Simulation summary

At the rev-vdW-DF2 level, the band of the antisymmetric Si-O stretch of O bonded to two Si (the 2nd highest in wavenumber of 3 such; one mode per cell) on amorphous SiO2 surface carrying 2.1 × 10¹⁴ OSi(CH3)3/cm² and 2.1 × 10¹⁴ OH/cm² (1.5 nm² supercell) (remark: one small patch, and a learned potential made the glass) shows an average bond length for the stretching mode of 1.635 Å.